formula; space group; method; remark; computed band gap [eV]; expt.
Au2LiRbS2; Cmme; DFT-HSE06; -; 2.59; -
P3ScZn3; R3m; r2SCAN+rVV10; -; 0.18; -
Cu2Ti; Cmcm; DFT-r2SCAN; -; 0.00; -
CCl2Li6; Immm; DFT-r2SCAN; -; 0.94; -
BF4Na; F-43m; DFT-PBE; -; 7.13; -
Co4HfMg; F-43m; DFT-PBE; -; 0.00; -
LiPoTl; P6_3mc; DFT-HSE06; -; 0.61; -
Cs3PrS3; C2/m; DFT-HSE06; 4f levels left out; 3.21; -
ErInRu2; Fm-3m; DFT-r2SCAN; 4f levels left out; 0.00; -
CsGaHO10P3; C2; DD-r2SCANH with spin-orbit coupling; -; 9.62; -
LuO8V2Y; I-4m2; DFT-HSE06; -; 4.49; -
BrSbSe; Pnma; optB86b-vdW; -; 1.03; band gap 1.92 eV (single crystal, photoconductivity spectrum)